Calculations on Zr2O (space group Pnnm, #58) with r2SCAN yield an absorption of a small sphere in water (400 to 700 nm) of 14 μm²/μm³ and an absorption of a small sphere in water (700 to 1350 nm) of 5.6 μm²/μm³.
Calculations on Ca2HfTaAs4 (space group P2/m, #10) with r2SCAN yield an absorption of a small sphere in water (400 to 700 nm) of 15 μm²/μm³ and an absorption of a small sphere in water (700 to 1350 nm) of 6.9 μm²/μm³.
With r2SCAN, we obtain for ScHfAu2 (space group P4/mmm, #123) an absorption of a small sphere in water (400 to 700 nm) of 25 μm²/μm³ and an absorption of a small sphere in water (700 to 1350 nm) of 8.6 μm²/μm³.
Calculations on ScPd6Au5 (space group Immm) with r2SCAN yield an absorption of a small sphere in water (400 to 700 nm) of 15 μm²/μm³ and an absorption of a small sphere in water (700 to 1350 nm) of 5.3 μm²/μm³.
With r2SCAN, we obtain for Y2Ta3Si4 (space group P21/c) an absorption of a small sphere in water (400 to 700 nm) of 13 μm²/μm³ and an absorption of a small sphere in water (700 to 1350 nm) of 5.1 μm²/μm³.
With r2SCAN, we obtain for PrMgSi2 (space group I41/amd) an absorption of a small sphere in water (400 to 700 nm) of 12 μm²/μm³ and an absorption of a small sphere in water (700 to 1350 nm) of 5.3 μm²/μm³.
With r2SCAN, we obtain for BaAu2Ge2 (space group I4/mmm, #139) an absorption of a small sphere in water (400 to 700 nm) of 22 μm²/μm³ and an absorption of a small sphere in water (700 to 1350 nm) of 5.8 μm²/μm³.
Calculations on Y6InP2Se3 (space group C2/m, #12) with r2SCAN yield an absorption of a small sphere in water (400 to 700 nm) of 18 μm²/μm³ and an absorption of a small sphere in water (700 to 1350 nm) of 11 μm²/μm³.
Calculations on La3Zn2Ge4 (space group C2/m) with r2SCAN yield an absorption of a small sphere in water (400 to 700 nm) of 12 μm²/μm³ and an absorption of a small sphere in water (700 to 1350 nm) of 4.4 μm²/μm³.
Calculations on Ru2ZrIn (space group Fm-3m, #225) with r2SCAN yield an absorption of a small sphere in water (400 to 700 nm) of 9.5 μm²/μm³ and an absorption of a small sphere in water (700 to 1350 nm) of 5.8 μm²/μm³.
Calculations on Ta2RuB2 (space group P4/mnc, #128) with r2SCAN yield an absorption of a small sphere in water (400 to 700 nm) of 11 μm²/μm³ and an absorption of a small sphere in water (700 to 1350 nm) of 4.6 μm²/μm³.
Calculations on Sr2MgCu4Si3 (space group P-4m2, #115) with r2SCAN yield an absorption of a small sphere in water (400 to 700 nm) of 24 μm²/μm³ and an absorption of a small sphere in water (700 to 1350 nm) of 7.1 μm²/μm³.
With r2SCAN, we obtain for BaRh2AsP (space group I4mm, #107) an absorption of a small sphere in water (400 to 700 nm) of 17 μm²/μm³ and an absorption of a small sphere in water (700 to 1350 nm) of 9.6 μm²/μm³.
Calculations on MgRuBi (space group P4/nmm, #129) with r2SCAN yield an absorption of a small sphere in water (400 to 700 nm) of 12 μm²/μm³ and an absorption of a small sphere in water (700 to 1350 nm) of 5.8 μm²/μm³.
Calculations on BiInSe2 (space group R-3m, #166) with r2SCAN+rVV10 yield an absorption of a small sphere in water (400 to 700 nm) of 12 μm²/μm³ and an absorption of a small sphere in water (700 to 1350 nm) of 2.1 μm²/μm³.
Calculations on V4Cr3Rh (space group P4/mmm) with r2SCAN yield an absorption of a small sphere in water (400 to 700 nm) of 7.7 μm²/μm³ and an absorption of a small sphere in water (700 to 1350 nm) of 3.9 μm²/μm³.
With r2SCAN, we obtain for NbNiGe (space group Pnma, #62) an absorption of a small sphere in water (400 to 700 nm) of 12 μm²/μm³ and an absorption of a small sphere in water (700 to 1350 nm) of 4.5 μm²/μm³.
With r2SCAN, we obtain for La2Ni2In (space group Cmmm, #65) an absorption of a small sphere in water (400 to 700 nm) of 18 μm²/μm³ and an absorption of a small sphere in water (700 to 1350 nm) of 5.4 μm²/μm³.
With r2SCAN+rVV10, we obtain for Rb2TlTeSe (space group P21/m, #11) an absorption of a small sphere in water (400 to 700 nm) of 8.2 μm²/μm³ and an absorption of a small sphere in water (700 to 1350 nm) of 13 μm²/μm³.
With r2SCAN, we obtain for Ir2CrAl (space group I4/mmm, #139) an absorption of a small sphere in water (400 to 700 nm) of 9.2 μm²/μm³ and an absorption of a small sphere in water (700 to 1350 nm) of 2.9 μm²/μm³.
With r2SCAN, we obtain for TaNi9Al2 (space group P4/mmm, #123) an absorption of a small sphere in water (400 to 700 nm) of 13 μm²/μm³ and an absorption of a small sphere in water (700 to 1350 nm) of 2.3 μm²/μm³.
Calculations on PtAlTe4 (space group C2/m) with r2SCAN+rVV10 yield an absorption of a small sphere in water (400 to 700 nm) of 17 μm²/μm³ and an absorption of a small sphere in water (700 to 1350 nm) of 4.2 μm²/μm³.
Calculations on ordered Ta0.5Nb0.5Mo (space group Fm-3m, #225) with r2SCAN yield an absorption of a small sphere in water (400 to 700 nm) of 12 μm²/μm³ and an absorption of a small sphere in water (700 to 1350 nm) of 4.0 μm²/μm³.
Calculations on Zr2Ni3Zn (space group P63/mmc) with r2SCAN yield an absorption of a small sphere in water (400 to 700 nm) of 14 μm²/μm³ and an absorption of a small sphere in water (700 to 1350 nm) of 3.6 μm²/μm³.
With r2SCAN, we obtain for CaNi2Ga (space group R-3m) an absorption of a small sphere in water (400 to 700 nm) of 22 μm²/μm³ and an absorption of a small sphere in water (700 to 1350 nm) of 6.7 μm²/μm³.
Calculations on SrGa2Al (space group Pnma) with r2SCAN yield an absorption of a small sphere in water (400 to 700 nm) of 11 μm²/μm³ and an absorption of a small sphere in water (700 to 1350 nm) of 5.1 μm²/μm³.
Calculations on Y8SiAs4S3 (space group R-3m, #166) with r2SCAN yield an absorption of a small sphere in water (400 to 700 nm) of 13 μm²/μm³ and an absorption of a small sphere in water (700 to 1350 nm) of 12 μm²/μm³.
Calculations on LaAg2GaGe (space group P4/nmm, #129) with r2SCAN yield an absorption of a small sphere in water (400 to 700 nm) of 19 μm²/μm³ and an absorption of a small sphere in water (700 to 1350 nm) of 7.3 μm²/μm³.
Calculations on CaYAu2 (space group P4/mmm, #123) with r2SCAN yield an absorption of a small sphere in water (400 to 700 nm) of 34 μm²/μm³ and an absorption of a small sphere in water (700 to 1350 nm) of 5.9 μm²/μm³.
With r2SCAN, we obtain for Sr2Pd3AgSn4 (space group P-4m2, #115) an absorption of a small sphere in water (400 to 700 nm) of 38 μm²/μm³ and an absorption of a small sphere in water (700 to 1350 nm) of 4.7 μm²/μm³.
With r2SCAN, we obtain for Mg4Zn5 (space group I4/mmm) an absorption of a small sphere in water (400 to 700 nm) of 5.6 μm²/μm³ and an absorption of a small sphere in water (700 to 1350 nm) of 1.4 μm²/μm³.
With r2SCAN, we obtain for Ag4ZnIn2 (space group C2/m, #12) an absorption of a small sphere in water (400 to 700 nm) of 12 μm²/μm³ and an absorption of a small sphere in water (700 to 1350 nm) of 2.5 μm²/μm³.